{"compound": "hexagonal-diamond Ge", "space_group": "P63/mmc", "method": "DFT (r2SCAN)", "stiffness coefficient c11 [GPa]": 153, "stiffness coefficient c12 [GPa]": 37.1, "stiffness coefficient c13 [GPa]": 20.7, "stiffness coefficient c33 [GPa]": 175, "stiffness coefficient c44 [GPa]": 44.5}